Compound  Symmetry  Functional  Remark  Result
wolframite-type GaNbO4  -  DFT (r2SCAN)  -  avg. distance from Ga to its 6 NNs 1.993 Å
orthorhombic Hf8AlGaGe2B4  Imm2  DFT (r2SCAN)  doubtful: the cells may differ in a second way, such as a distortion that only some of them made, so their differences needn't come from the stated change  avg. distance from Ga to its 6 NNs 2.935 Å; avg. distance from Al to its 6 NNs 2.917 Å
AlGa3Sb4O16  C2  DFT (r2SCAN)  -  avg. distance from Ga to its 6 NNs 1.996 Å; avg. distance from Al to its 6 NNs 1.938 Å
monoclinic K2Fe2AlGaH12  C2  DFT (r2SCAN)  doubtful  avg. distance from Ga to its 6 NNs 1.838 Å
AlGa2PAs2  C2/m  DFT (r2SCAN)  -  avg. distance from Ga to its 6 NNs 2.631 Å